Simulation summary

compound; symmetry; case; theory; result
Fe5Co6Ga; Cmmm, #65; +0.75% shear deformation between [001] and [010]; PBEsol+DMFT; computed band gap 0.00 eV
SiGe4C3; I-42m; +3% biaxial strain in the (100) plane; HSE06; "computed smallest direct gap 0.920 eV; energy relative to the unstrained cell 21.83 meV/atom; mean in-plane stress, positive in tension 8.043 GPa"
La2PdAs2; P63/mmc, #194; +1% equibiaxial strain in (0001); PBEsol; volume 24.7 Å³/atom
MnAu6Ag2; C2/m, #12; +1.2% equibiaxial strain in (100); HSE06; computed band gap 0.00 eV
K4Ag3AuZr2S8; C2, #5; ε_[001] = +1.6%, uniaxial; HLE16; computed smallest direct gap 2.773 eV
YAuO2; P63/mmc, #194; -; GW (G₀W₀@PBE); computed smallest direct gap 3.696 eV
HfTaAl; P63/mmc; on the lattice of HfZrAl; r²SCAN; "shear modulus (Hill average) 59.72 GPa; Young's modulus (Hill average) 149.5 GPa; elastic constant C11 193.8 GPa; elastic constant C12 89.91 GPa; elastic constant C13 29.03 GPa; elastic constant C33 220.3 GPa"
CoAu2SnIn; P3m1, #156; spin-polarized, FM; TM; "density of states within about 0.4 eV of the Fermi level 0.543 states/eV per atom; spin polarisation near the Fermi level -47.44 %; largest spin moment on one atom 1.326 μB"